Computed values

NbTiSiGe3 (C2) was studied in PET-OMAD-S (machine-learned potential) (remark: without LO-TO splitting), where its top zone-centre optical mode equals 347 1/cm. Within DFT (LDA), RuAl7 (P-1, No. 2) is found to have an electronic DOS in a window of about ±0.2 eV centered on the Fermi energy of 0.456 states/eV per atom.